DFT results

* BaSrAu2Si2 (P-6m2): r²SCAN volume 25.8 Å³ per atom